First-principles data

Calculations on the gas-phase reaction TiCpCl3 → TiCl3 + Cp with ωB97M-V//PBE0-D3(BJ) (remark: not checked against measurements; unsure, as CCSD(T) disagrees) yield a ΔGr at 700 K and 1 bar of 154 kJ mol⁻¹.
Calculations on the gas-phase reaction LaCp2Me → LaCp2 + Me with ωB97M-V//PBE0-D3(BJ) (remark: not checked against measurements) yield a ΔGr at 700 K and 1 bar of 168 kJ mol⁻¹.